compound  symmetry  case  method  remark  result
YSc₄In₃N₈  P2/m  neutral indium vacancy (V_In) (site 2 of 2), 32-atom cell, from the pure elements  LDA  doubtful: it includes the strain energy of another functional's geometry  E_f 5.26 eV
CaInBr₃  -  (010) film, about 14 Å thick, with Ag for the outermost In  r2SCAN  -  CBM depth below vacuum 3.04 eV